First-principles data

r2SCAN predicts that Ba$_{2}$AuAl$_{7}$ [P$\bar{4}$m2] has a density of states within about 0.2 eV of the Fermi level of 0.348 states/eV per atom.
M06-SX gives rock-salt ScS [Fm$\bar{3}$m] (uniaxially strained by -1.5% along [001]) a density of states within about 0.2 eV of the Fermi level of 0.371 states/eV per atom, a mean Fermi velocity of 10.63 10⁵ m/s, an energy relative to the unstrained cell of 4.704 meV/atom and a uniaxial stress, positive in tension of -4.721 GPa.
optB86b-vdW predicts that MoVS$_{2}$Se$_{2}$ [P3m1] (at a pressure of 2 GPa) has a density of states within about 0.2 eV of the Fermi level of 0.336 states/eV per atom, a spin polarisation near the Fermi level of -35.10 % and a largest spin moment on one atom of 0.684 μB.
LAK predicts that LuCu4In [F-43m] has a density of states within about 0.2 eV of the Fermi level of 0.100 states/eV per atom.